| Compound | Symmetry | System | Theory | Result |
|---|---|---|---|---|
| NaBeP | P6_3/mmc | - | HSE06+D3 | calculated direct gap Eg^dir 2.88 eV; D_calc 2.19 g cm⁻³ |
| Cr4Al3B4 | Immm | - | r²SCAN | G 173 GPa; elastic modulus 404 GPa |
| PaAl2Ge | P4/mmm | - | r²SCAN | D_calc 7.62 g cm⁻³; decomposition energy ΔEd (compound minus competing phases) 8 meV atom⁻¹; cohesive energy (E_coh) 4.69 eV/atom; Fermi-level density of states 0.95 per eV per atom |
| TiSi39C40 | Cm | - | HSE06 | atomic volume 10.3 Å³/atom |
| RbNbS2 | P-6m2 | wavelength: 780, thickness: 1500, diameter: 20, bias: 2, gap: HSE06, bands: hse06 | a photodiode's simulation (drift-diffusion, with HSE06's gap and carriers and r2SCAN+rVV10's spectrum) | photodiode 3 dB bandwidth 5.85 GHz; quantum efficiency η at λ = 780 nm 100 %; efficiency-bandwidth product 5.85 GHz; J_sat 311.0 A/cm² |
| Cu2Si2As3P | Pmn2_1 | - | r²SCAN | min. plasma freq. over all directions 2.80 eV; plasma frequency maximized over polarization directions 4.10 eV; resistivity × mean free path (ρλ) 23.5 10⁻¹⁶ Ω m²; resistivity times electron mean free path along the axis where the product is smallest 15.8 10⁻¹⁶ Ω m²; product of bulk resistivity and mean free path along the least favourable axis 32.5 10⁻¹⁶ Ω m²; vF (rms) 4.83 10⁵ m/s |
| (110) DyLuIrAu surface | F-43m | - | r²SCAN | specific surface energy 1.18 J m⁻² |
| Cu14GaGe | Amm2 | - | r²SCAN | net magnetization 0.00 μB/atom |
| WSi2As4 | P-6m2 | - | r²SCAN | calculated direct gap Eg^dir 0.78 eV |
| La6Cu7ScO14 | R-3 | - | r2SCAN, at 300 K with vibrations | vibrationally corrected r²SCAN volume at room temperature 17.32 Å³/atom |
| (105) Mg2Nb2Ag5In surface | P4mm | - | PBEsol | specific surface energy 1.26 J m⁻² |
| Re2OsC | P-6m2 | - | r²SCAN | calculated VBM–CBM gap 0.00 eV |